| compound | symmetry | expt. | functional | result |
|---|---|---|---|---|
| InAl3As4 (indium aluminum arsenide) | P-43m, #215 | - | GW (G₀W₀@PBE) | calculated band gap 2.1 eV |
| CuAl2 | Cmcm | CuAl2 (θ, I4/mcm): density = 4.36 g/cm³ | PBEsol | crystallographic density D_x 4.554 g/cc; average nearest-neighbour interatomic distance 2.668 Å; lattice parameter a 3.781 Å; cell length b 11.62 Å; c 3.900 Å; mean distance between the copper site and the 12 closest atoms 2.718 Å |